Calculated properties

| compound | space group | functional | remark | ΔH<sub>f</sub> [eV atom⁻¹] |
|---|---|---|---|---|
| trigonal Al<sub>3</sub>Ga<sub>3</sub>P<sub>5</sub>Sb | P3m1 | optB88-vdW | - | -0.5 |
| Sr2ScTaO6 | R-3 | r2SCAN | doubtful: it includes the strain energy of another functional's geometry | -3.5 |
| orthorhombic Al<sub>8</sub>AgNiIr<sub>2</sub> | C222 | PBEsol | - | -0.4 |
| Hf2Zr3S10 | I4/mmm | PBE | - | -1.3 |
| monoclinic NbTi<sub>4</sub>N<sub>5</sub> | C2/m | SevenNet-l3i5 (machine-learned potential) | - | -1.6 |
| tetragonal GeSb<sub>2</sub>Se<sub>2</sub>Te<sub>2</sub> | I-4m2 | optB86b-vdW | - | -0.1 |
| W3MoTe8 | P-6m2 | r2SCAN+rVV10 | - | -0.1 |
| rhombohedral CoFe<sub>3</sub>Li<sub>4</sub>Se<sub>8</sub> | R-3m | PBEsol | - | -0.6 |
| hexagonal CdCaGeSe<sub>3</sub> | P-6 | PET-OMat-S (machine-learned potential) | - | -0.7 |
| HfTaC2 | P4/mmm | PBE | - | -0.8 |
| monoclinic ZrHfCN | Pm | PET-OMat-S (machine-learned potential) | - | -1.4 |
| hexagonal BiPd | P6<sub>3</sub>/mmc | SevenNet-l3i5 (machine-learned potential) | - | -0.3 |
| monoclinic Cu<sub>5</sub>Ni<sub>3</sub> | P2/m | LDA | doubtful: it includes the strain energy of another functional's geometry | 0.1 |
| rhombohedral CoRuSi<sub>4</sub> | R-3m | MACE-MPA-0 (machine-learned potential) | doubtful: it relaxed to a cell whose proportions differ from the given one's by over 8% | -0.4 |
| monoclinic Sb<sub>2</sub>SeTe<sub>2</sub> | C2/m | PBE+D3(BJ) | - | -0.1 |
| rhombohedral Zr<sub>5</sub>CN<sub>4</sub> | R-3m | PET-OMAD-S (machine-learned potential) | - | -1.8 |
| trigonal Zn<sub>2</sub>HgCdS<sub>4</sub> | P3m1 | PET-MAD-S 1.6 (machine-learned potential) | - | -0.7 |
| orthorhombic TiLaNO<sub>2</sub> | I2<sub>1</sub>2<sub>1</sub>2<sub>1</sub> | SevenNet-l3i5 (machine-learned potential) | - | -2.7 |
| orthorhombic W<sub>3</sub>TiSi<sub>8</sub> | Immm | PBE | - | -0.4 |
| TiCo2Al3 | P-3m1 | MACE-MPA-0 (machine-learned potential) | - | -0.2 |
| trigonal ScGe<sub>2</sub>SbTe<sub>5</sub> | P3m1 | rev-vdW-DF2 | - | -0.4 |
| rhombohedral MoV<sub>2</sub>TaO<sub>6</sub> | R3 | PBEsol | doubtful: it includes the strain energy of another functional's geometry | -2.2 |
| orthorhombic SnGeO<sub>2</sub>Se<sub>2</sub> | Cmmm | PBE | - | -0.6 |
| Ca2TiSiO6 | P4/mmm | PBE | - | -2.9 |